Computed values

Compound & Symmetry & Functional & ΔE$_f$ [eV per atom] \\
\hline
TaCuAg$_2$Te$_4$ & P-42m, no. 111 & r2SCAN meta-GGA & -0.3 \\